formula & symmetry & functional & static dielectric constant \\
\hline
defect chalcopyrite mercury gallium selenide & - & r2SCAN meta-GGA & 12.5 \\
NaAcO$_2$ & No. 141 & r2SCAN meta-GGA & 15.1 \\
hafnium tetrachloride & No. 13 & r2SCAN+rVV10 & 5.5 \\
Be$_2$TiO$_4$ & No. 18 & r2SCAN meta-GGA & 26.2 \\
Cs$_2$LiGaF$_6$ & No. 164 & r2SCAN meta-GGA & 7.6 \\
SrCaZr$_2$O$_6$ & No. 26 & r2SCAN meta-GGA & 35.7 \\
Pb$_2$Ru(CN)$_6$ & No. 147 & r2SCAN+rVV10 & 11.1 \\
Ag3Ir(CN)6 & Im-3m & r2SCAN meta-GGA & 2.2 \\